GGA-PBEsol run on Ba2 Ir1 O6 in P6₃mc, hexagonal, Fe_Ir, substitution level 1/4 finished: DOS within ~0.4 eV of E_F = 0.616 states/eV per atom, spin polarisation near the Fermi level = -18.55 %, total spin moment per cell = 5.152 μB, maximum atom-resolved spin moment = 2.075 μB
r2SCAN+rVV10 run on antiperovskite Co₃InN, Cd_In, substitution level 1/7 finished: DOS within ~0.4 eV of E_F = 0.406 states/eV per atom, spin polarisation near the Fermi level = -52.24 %, total spin moment per cell = 23.45 μB, maximum atom-resolved spin moment = 1.155 μB